{"compound": "ML HfOF2 (structure type: NbOI2)", "system": "polar initial guess, then relaxed", "method": "DFT (PBEsol)", "remark": "the same calculation in r2SCAN+rVV10 missed its lab check; it has no polar well", "metal off-centering along the M–O chain direction [Å]": 0.000}